{"formula": "Cu3Sn2Pb", "sg": "R32, No. 155", "case": "with the lattice vectors of Ir3Sn2Pb", "xc": "hybrid DFT (HSE06)", "remark": "doubtful", "density of states within about 0.4 eV of the Fermi level [states/eV per atom]": 0.301}
{"formula": "Ge3Bi2S6", "sg": "R3m", "xc": "vdW-DF2", "density of states within about 0.4 eV of the Fermi level [states/eV per atom]": 0.207}
{"formula": "Zr3TiZn2N2", "sg": "Pm", "xc": "DFT (PBEsol)", "density of states within about 0.4 eV of the Fermi level [states/eV per atom]": 0.487, "shear modulus (Hill average) [GPa]": 77.41, "Young's modulus (Hill average) [GPa]": 196.0, "highest zone-centre vibration of the computed cell [cm⁻¹]": 575.3, "energy of mixing from Ti2ZnN and Zr2ZnN in the R-3m structure [meV/atom]": 12.60, "Poisson's ratio (Hill average)": 0.266}
{"formula": "Cr4Ni", "sg": "Fmmm, No. 69", "xc": "DFT (LDA)", "density of states within about 0.4 eV of the Fermi level [states/eV per atom]": 0.924}
{"formula": "TaIr2Au", "sg": "Immm", "xc": "r2SCAN+SOC", "density of states within about 0.4 eV of the Fermi level [states/eV per atom]": 0.601}
{"formula": "Ta2GeP", "sg": "Pc", "xc": "DFT (r2SCAN)", "density of states within about 0.4 eV of the Fermi level [states/eV per atom]": 0.536, "highest zone-centre vibration of the computed cell [cm⁻¹]": 368.6}
{"formula": "trigonal BaSi2", "sg": "P-3m1", "xc": "DFT (PBEsol)", "density of states within about 0.4 eV of the Fermi level [states/eV per atom]": 0.352, "shear modulus (Hill average) [GPa]": 40.82, "Young's modulus (Hill average) [GPa]": 98.91, "elastic constant C11 [GPa]": 123.7, "elastic constant C12 [GPa]": 38.37, "elastic constant C13 [GPa]": 31.36}
{"formula": "Sc6Sn2SiTe3", "sg": "C2/m, No. 12", "xc": "DFT (r2SCAN)", "density of states within about 0.4 eV of the Fermi level [states/eV per atom]": 0.241}
{"formula": "Hf2SiPTe2", "sg": "P-4m2", "xc": "rev-vdW-DF2", "density of states within about 0.4 eV of the Fermi level [states/eV per atom]": 0.239}
{"formula": "Sr2PdAlGa2", "sg": "P-6m2, No. 187", "xc": "DFT (r2SCAN)", "density of states within about 0.4 eV of the Fermi level [states/eV per atom]": 0.571, "energy of mixing from Sr2PdGa3 and Sr2PdAl3 in the P-6m2 structure [meV/atom]": -0.856}
{"formula": "Ag4SnGe", "sg": "P1, No. 1", "xc": "hybrid DFT (HSE06)", "density of states within about 0.4 eV of the Fermi level [states/eV per atom]": 0.287, "energy of mixing from Ag2Sn and Ag2Ge in the C2/m structure [meV/atom]": -1.211}
{"formula": "ZrTi2N3", "sg": "P4/mmm, No. 123", "xc": "r2SCAN+rVV10", "density of states within about 0.4 eV of the Fermi level [states/eV per atom]": 0.395}
{"formula": "HfZrTiTe3S3", "sg": "P1", "xc": "BEEF-vdW", "density of states within about 0.4 eV of the Fermi level [states/eV per atom]": 0.319, "energy of mixing from HfZrTiS6 and HfZrTiTe6 in the P312 structure [meV/atom]": 9.664}
{"formula": "Ta2Co3Ru3", "sg": "Fmmm, No. 69", "xc": "optPBE-vdW", "density of states within about 0.4 eV of the Fermi level [states/eV per atom]": 1.139, "shear modulus (Hill average) [GPa]": 119.9, "Young's modulus (Hill average) [GPa]": 311.1, "energy of mixing from TaCo3 and TaRu3 in the Pm-3m structure [meV/atom]": 21.55, "Poisson's ratio (Hill average)": 0.297, "longitudinal speed of sound in a polycrystal [km/s]": 5.686}
{"formula": "LaPdGa", "sg": "Imm2, No. 44", "xc": "DFT (PBEsol)", "density of states within about 0.4 eV of the Fermi level [states/eV per atom]": 0.668, "shear modulus (Hill average) [GPa]": 23.81, "Young's modulus (Hill average) [GPa]": 65.32, "Drude plasma energy (mean over directions) [eV]": 3.684, "resistivity times mean free path, ρλ (mean over directions) [10⁻¹⁶ Ω m²]": 17.10, "Poisson's ratio (Hill average)": 0.372}
{"formula": "Co2VSi3", "sg": "P-4m2, No. 115", "xc": "hybrid DFT (HSE06)", "density of states within about 0.4 eV of the Fermi level [states/eV per atom]": 0.291}
{"formula": "V3Co6ZnGa2", "sg": "Immm, No. 71", "xc": "DFT (r2SCAN)", "density of states within about 0.4 eV of the Fermi level [states/eV per atom]": 0.463, "spin polarisation near the Fermi level [%]": 59.69, "highest zone-centre vibration of the computed cell [cm⁻¹]": 290.7, "largest spin moment on one atom [μB]": 1.046, "energy of mixing from VCo2Ga and VCo2Zn in the Fm-3m structure [meV/atom]": -0.810}
{"formula": "Ag8Ge", "sg": "I4/mmm", "xc": "r2SCAN-L", "density of states within about 0.4 eV of the Fermi level [states/eV per atom]": 0.278}
{"formula": "Ca8SnGeP2", "sg": "I4/mmm, No. 139", "case": "external pressure of 3 GPa", "xc": "r2SCAN+SOC", "density of states within about 0.4 eV of the Fermi level [states/eV per atom]": 0.347}
{"formula": "VTa2Nb2", "sg": "P-1, No. 2", "xc": "DFT (LDA)", "density of states within about 0.4 eV of the Fermi level [states/eV per atom]": 1.413}
{"formula": "GdPb3", "sg": "R-3m, No. 166", "xc": "hybrid DFT (HSE06)", "density of states within about 0.4 eV of the Fermi level [states/eV per atom]": 0.542, "spin polarisation near the Fermi level [%]": 5.42, "largest spin moment on one atom [μB]": 7.204}
{"formula": "HfPd", "sg": "P21/m, No. 11", "xc": "hybrid DFT (HSE06)", "remark": "doubtful: this method may have relaxed the cell to another structure than the given one", "density of states within about 0.4 eV of the Fermi level [states/eV per atom]": 0.465}
{"formula": "Hf3In", "sg": "Fmmm", "xc": "HISS", "remark": "doubtful: the average over energy may be far from the value at the Fermi level itself, and can even change the other way", "density of states within about 0.4 eV of the Fermi level [states/eV per atom]": 0.552}
{"formula": "Sn3C3Pb2", "sg": "R3m, No. 160", "xc": "DFT (r2SCAN)", "density of states within about 0.4 eV of the Fermi level [states/eV per atom]": 0.269, "highest zone-centre vibration of the computed cell [cm⁻¹]": 1406}
{"formula": "Ruddlesden-Popper Sr3Fe2O6", "case": "shear strain of +3% between the [001] and [110] directions", "xc": "DFT (r2SCAN)", "remark": "not the ground state", "density of states within about 0.4 eV of the Fermi level [states/eV per atom]": 0.165, "spin polarisation near the Fermi level [%]": -50.45, "largest spin moment on one atom [μB]": 3.730, "energy relative to the unstrained cell [meV/atom]": 2.263, "shear stress [GPa]": 1.744}
{"formula": "MnRh2Al3", "sg": "P4/mmm, No. 123", "xc": "DFT (r2SCAN)", "density of states within about 0.4 eV of the Fermi level [states/eV per atom]": 0.325, "spin polarisation near the Fermi level [%]": -1.81, "largest spin moment on one atom [μB]": 3.024}
{"formula": "RuPb2", "sg": "I4/mcm, No. 140", "case": "with the lattice vectors of RuSn2", "xc": "r2SCAN-L", "density of states within about 0.4 eV of the Fermi level [states/eV per atom]": 0.719}
{"formula": "SnGe7C4", "sg": "P3m1, No. 156", "case": "uniaxially strained by +0.5% along [11-20]", "xc": "AM05", "density of states within about 0.4 eV of the Fermi level [states/eV per atom]": 0.144}
{"formula": "Ta5Zr", "sg": "P2/m", "xc": "DFT (r2SCAN)", "density of states within about 0.4 eV of the Fermi level [states/eV per atom]": 1.347, "highest zone-centre vibration of the computed cell [cm⁻¹]": 176.8}
{"formula": "Ce2Fe3CoP4", "sg": "C222, No. 21", "xc": "DFT (r2SCAN)", "remark": "doubtful", "density of states within about 0.4 eV of the Fermi level [states/eV per atom]": 1.560}
{"formula": "Zr4V2CN5", "sg": "P3m1, No. 156", "xc": "SCAN", "density of states within about 0.4 eV of the Fermi level [states/eV per atom]": 0.430}
{"formula": "Ta2IrAl3", "sg": "P63/mmc", "xc": "HSEsol+SOC", "density of states within about 0.4 eV of the Fermi level [states/eV per atom]": 0.386}